First-principles data

CsKPdH4 (I-4m2), (100) surface, 6.1 Å film; HISS+SOC; calculated bandgap energy 4.48 eV